| Formula | Space group | Functional | Mean nearest-neighbour (NN) separation for barium [Å] | Mean nearest-neighbour (NN) separation for lead [Å] |
|---|---|---|---|---|
| monoclinic BaPb7Si4O16 | Pm | r²SCAN | 2.621 | 2.298 |